First-principles data

Q: What does HSE give for Zn2Pd2SrBa (P-3m1)?
A: The calculated energy gap is 0.00 eV.

Task: estimate the HSE result for Cu5In (P-62m).
Answer: mean density of states in a window of roughly ±0.2 eV centred on EF 0.238 states/eV per atom